Calculated properties

## Ba-doped tetragonal (P42/nmc) HfO2 with Ba on 6.25% of cation sites and compensating vacancies on 3.12% of O sites, film constrained in plane to the (111) net of the polar phase, biaxially strained by 0%, own lowest-energy orientation, alloy modeled by one Hf30Ba2O62 SQS
DFT (PBEsol) results
remark: not checked against measurements; the tetragonal cell is distorted, and is tetragonal only on average
mean optical permittivity: 5.06

## Hf0.5Zr0.5O2 in the tetragonal P42/nmc structure with Sc replacing 6.25% of the cations and Cl replacing 3.12% of the anions, 0 GPa, Hf15Zr15Sc2O62Cl2 quasirandom supercell, single configuration
r2SCAN+rVV10 results
remark: not checked against measurements; the tetragonal cell is distorted, and is tetragonal only on average
mean optical permittivity: 4.89

## polar orthorhombic (Pca21) ZrO2 with Al on 6.25% of the cation sites and H on 3.12% of the anion sites, stress-free, one quasi-random Zr30Al2O62H2 cell
DFT-LDA results
remark: not checked against measurements
mean optical permittivity: 5.44

## tetragonal (P42/nmc) Hf0.25Zr0.75O2 doped with 6.25 at.% Ti (cation basis), 0 GPa, Zr23Hf7Ti2O64 quasirandom supercell, single configuration
DFT (r2SCAN) results
remark: not checked against measurements; the cell is held, and may deform if free
mean optical permittivity: 5.05

## tetragonal (P42/nmc) HfO2 with Y on 6.25% of the cation sites and W on 3.12% of the cation sites, stress-free, one quasi-random Hf29Y2WO64 cell
DFT (PBEsol) results
remark: not checked against measurements; the tetragonal cell is distorted, and is tetragonal only on average; the atoms moved further after the cell was relaxed, which leaves some stress
mean optical permittivity: 5.21

## polar Pca2₁ phase of Hf0.5Zr0.5O2 with 6.25 cat.% La and Cl on 3.12% of anion sites, 0 GPa, Hf15Zr15La2O62Cl2 quasirandom supercell, single configuration
DFT (r2SCAN) results
remark: not checked against measurements
mean optical permittivity: 4.90

## monoclinic (P21/c) HfO2 with Na on 6.25% of the cation sites and compensating vacancies on 4.69% of the O sites, stress-free, one quasi-random Hf30Na2O61 cell
r2SCAN+rVV10 results
remark: not checked against measurements
mean optical permittivity: 4.39

## tetragonal (P42/nmc) Hf0.5Zr0.5O2 with Y on 12.5% of the cation sites and F on 6.25% of the anion sites, stress-free, one quasi-random Hf14Zr14Y4O60F4 cell
DFT (r2SCAN) results
remark: not checked against measurements; the tetragonal cell is distorted, and is tetragonal only on average; the cell is held, and may deform if free
mean optical permittivity: 4.65

## tetragonal (P42/nmc) ZrO2 doped with 6.25 at.% Sn (cation basis), film constrained in plane to the (111) net of the polar phase, biaxially strained by -2%, own lowest-energy orientation, alloy modeled by one Zr30Sn2O64 SQS
DFT (r2SCAN) results
remark: not checked against measurements; the tetragonal cell is distorted, and is tetragonal only on average
mean optical permittivity: 4.88

## monoclinic (P21/c) HfO2 with Si on 6.25% of the cation sites and Sn on 6.25% of the cation sites, stress-free, one quasi-random Hf28Si2Sn2O64 cell
DFT (PBEsol) results
remark: not checked against measurements
mean optical permittivity: 4.87

## polar Pca2₁ phase of Hf0.5Zr0.5O2 with 3.12 cat.% Y and F on 1.56% of anion sites, 0 GPa, Zr16Hf15YO63F quasirandom supercell, single configuration
DFT (PBEsol) results
remark: not checked against measurements
mean optical permittivity: 5.27

## Y,Cl-codoped monoclinic ZrO2 (P21/c) with Y on 6.25% of cation sites and Cl on 3.12% of anion sites, 0 GPa, Zr30Y2O62Cl2 quasirandom supercell, single configuration
DFT-LDA results
remark: not checked against measurements
mean optical permittivity: 5.33

## m-phase ZrO2 (P21/c) containing lanthanum at 9.38% and vanadium at 9.38% of all cations, 0 GPa, Zr26La3V3O64 quasirandom supercell, single configuration
r2SCAN+rVV10 results
remark: not checked against measurements
mean optical permittivity: 5.11

## Ga,F-codoped monoclinic Hf0.5Zr0.5O2 (P21/c) with Ga on 3.12% of cation sites and F on 1.56% of anion sites, 0 GPa, Zr16Hf15GaO63F quasirandom supercell, single configuration
DFT-LDA results
remark: not checked against measurements
mean optical permittivity: 5.09

## m-phase Hf0.5Zr0.5O2 (P21/c) containing scandium at 6.25% and phosphorus at 6.25% of all cations, 0 GPa, Hf14Zr14Sc2P2O64 quasirandom supercell, single configuration
r2SCAN+rVV10 results
remark: not checked against measurements
mean optical permittivity: 4.55

## m-phase Hf0.75Zr0.25O2 (P21/c) with a silicon content of 3.12% of all cations, 0 GPa, Hf23Zr8SiO64 quasirandom supercell, single configuration
DFT-LDA results
remark: not checked against measurements
mean optical permittivity: 5.03

## monoclinic (P21/c) Hf0.5Zr0.5O2 with C on 3.12% of the anion sites and compensating vacancies on 3.12% of the O sites, stress-free, one quasi-random Hf16Zr16C2O60 cell
r2SCAN+rVV10 results
remark: not checked against measurements
mean optical permittivity: 4.96

## Y/W co-substituted Pca2₁ HfO2 (Y on 12.5% of cation sites, W on 6.25% of cation sites), 0 GPa, Hf26Y4W2O64 quasirandom supercell, single configuration
DFT (r2SCAN) results
remark: not checked against measurements
mean optical permittivity: 4.74

## polar orthorhombic (Pca21) HfO2 with La on 12.5% of the cation sites and Mo on 6.25% of the cation sites, stress-free, one quasi-random Hf26La4Mo2O64 cell
hybrid DFT (HSE06) results
remark: not checked against measurements
mean optical permittivity: 4.48

## Y/V co-substituted Pca2₁ HfO2 (Y on 6.25% of cation sites, V on 6.25% of cation sites), 0 GPa, Hf28Y2V2O64 quasirandom supercell, single configuration
DFT (r2SCAN) results
remark: not checked against measurements
mean optical permittivity: 4.87

## monoclinic (P21/c) Hf0.75Zr0.25O2 with Ba on 6.25% of the cation sites and compensating vacancies on 3.12% of the O sites, stress-free, one quasi-random Hf23Zr7Ba2O62 cell
r2SCAN+rVV10 results
remark: not checked against measurements
mean optical permittivity: 4.63

## La,F-codoped monoclinic HfO2 (P21/c) with La on 12.5% of cation sites and F on 6.25% of anion sites, 0 GPa, Hf28La4O60F4 quasirandom supercell, single configuration
DFT (PBEsol) results
remark: not checked against measurements
mean optical permittivity: 4.77

## yttrium and germanium co-doped monoclinic HfO2 (P21/c) on 12.5% and 6.25% of cation sites respectively, with 3.12% of O sites vacant for charge compensation, 0 GPa, Hf26Y4Ge2O62 quasirandom supercell, single configuration
DFT (r2SCAN) results
remark: not checked against measurements
mean optical permittivity: 4.39

## Ca/Ta co-substituted Pca2₁ HfO2 (Ca on 3.12% of cation sites, Ta on 6.25% of cation sites), 0 GPa, Hf29Ta2CaO64 quasirandom supercell, single configuration
hybrid DFT (HSE06) results
remark: not checked against measurements
mean optical permittivity: 4.44

## m-phase HfO2 (P21/c) containing magnesium at 3.12% and niobium at 6.25% of all cations, 0 GPa, Hf29Nb2MgO64 quasirandom supercell, single configuration
hybrid DFT (HSE06) results
remark: not checked against measurements
mean optical permittivity: 4.33

## m-phase Hf0.5Zr0.5O2 (P21/c) containing calcium at 6.25% and tantalum at 12.5% of all cations, 0 GPa, Hf13Zr13Ta4Ca2O64 quasirandom supercell, single configuration
DFT (r2SCAN) results
remark: not checked against measurements
mean optical permittivity: 4.73

## tetragonal HfO2 (P42/nmc) in which lanthanum takes 12.5% of the metal sites by successively filling neighboring metal planes normal to the polar phase's c axis and is compensated by vacancies at 3.12% of the oxygen positions, unstrained Hf28La4O62 supercell
hybrid DFT (HSE06) results
remark: not checked against measurements; the tetragonal cell is distorted, and is tetragonal only on average; the cell is held, and may deform if free
mean optical permittivity: 4.36

## (Ca, Ta)-codoped t-Hf0.5Zr0.5O2 (P42/nmc) with dopants on 3.12% and 6.25% of cation sites, respectively, 0 GPa, Zr15Hf14Ta2CaO64 quasirandom supercell, single configuration
hybrid DFT (HSE06) results
remark: not checked against measurements; the tetragonal cell is distorted, and is tetragonal only on average
mean optical permittivity: 4.60

## (Sr, W)-codoped t-HfO2 (P42/nmc) with dopants on 3.12% and 3.12% of cation sites, respectively, 0 GPa, Hf30SrWO64 quasirandom supercell, single configuration
DFT (PBEsol) results
remark: not checked against measurements; the tetragonal cell is distorted, and is tetragonal only on average
mean optical permittivity: 5.18

## polar orthorhombic (Pca21) ZrO2 with Ca on 6.25% of the cation sites and Mo on 6.25% of the cation sites, stress-free, one quasi-random Zr28Ca2Mo2O64 cell
r2SCAN+rVV10 results
remark: not checked against measurements
mean optical permittivity: 5.20

## polar orthorhombic (Pca21) ZrO2 with N on 1.56% of the anion sites and Cl on 1.56% of the anion sites, stress-free, Zr32O62NCl cell
hybrid DFT (HSE06) results
remark: not checked against measurements
mean optical permittivity: 4.76

## polar orthorhombic (Pca21) Hf0.5Zr0.5O2 with Tm on 12.5% of the cation sites and compensating vacancies on 3.12% of the O sites, stress-free, one quasi-random Hf14Zr14Tm4O62 cell
hybrid DFT (HSE06) results
remark: not checked against measurements
mean optical permittivity: 4.41